DFT results

Compound & Space group & Case & Method & Remark & Result \\
\hline
Sn$_2$CGe & P-4m2, No. 115 & point defect In$_\text{Sn}$, sublattice concentration 1/16 & r²SCAN & - & density of states N(E) averaged over approximately E$_F$ ± 0.4 eV 0.171 states/eV per atom \\
SrPtZnGa & R3m, No. 160 & (11-20)-oriented surface, thickness t = 4.4 Å & r²SCAN+SOC & doubtful: it includes the strain energy of another functional's geometry & surface energy γ 0.92 J/m^2 \\